DFT results

crystal; symmetry; functional; result
cubic In3Te4; Fd-3m; MACE-MPA-0 (machine-learned potential); "shear modulus (Hill average) 9.42 GPa; Young's modulus (Hill average) 26.18 GPa; elastic constant C11 45.95 GPa; elastic constant C12 36.11 GPa; elastic constant C44 14.53 GPa; Poisson's ratio (Hill average) 0.389"
trigonal PdNiCo2Sn4; P-3m1; SevenNet-l3i5 (machine-learned potential); "shear modulus (Hill average) 22.71 GPa; Young's modulus (Hill average) 64.01 GPa; elastic constant C11 134.0 GPa; elastic constant C12 117.8 GPa; elastic constant C13 98.77 GPa; elastic constant C33 158.0 GPa"
L12 NiAu3; -; AM05; "shear modulus (Hill average) 33.18 GPa; Young's modulus (Hill average) 93.86 GPa; elastic constant C11 207.8 GPa; elastic constant C12 170.4 GPa; elastic constant C44 48.76 GPa; Poisson's ratio (Hill average) 0.414"
HfTa3C4; Pm-3m; PBE; "shear modulus (Hill average) 224.0 GPa; Young's modulus (Hill average) 540.3 GPa; elastic constant C11 699.0 GPa; elastic constant C12 109.7 GPa; elastic constant C44 186.3 GPa; Poisson's ratio (Hill average) 0.206"